{"formula": "alpha-aluminium oxide", "sg": "R-3c, rhombohedral", "case": "ruthenium substitutional on aluminum (Ru_Al), charge +2, spin 3/2, about C3 symmetry, nucleus: Al with 6 O at 1.84 to 1.96 Å, 3.33 Å from the atom with the most spin, mean of 3 alike", "xc": "DD-PBE0 on HSE06 geometries", "²⁷Al quadrupolar coupling constant [MHz]": -2.37, "spin-up minus spin-down electron count in the atom's Voronoi cell [electrons]": 0.004}
{"formula": "AlN (aluminium nitride)", "case": "sodium substitutional on aluminum (Na_Al), charge +2, spin 1, about C3v symmetry, nucleus: Al with 4 N at 1.89 Å, 6.08 Å from the atom with the most spin", "xc": "PBEsol on HSE06 geometries", "remark": "the ground state is unsure; may be spin-contaminated", "²⁷Al quadrupolar coupling constant [MHz]": 0.84, "spin-up minus spin-down electron count in the atom's Voronoi cell [electrons]": 0.002}